Simulation summary

crystal  case  functional  remark  migration energy along the [0 1 0] direction [eV]
Ga2O3  S migration by the interstitial mechanism, β-phase, charge 0  HSE06  this method missed its lab check  0.47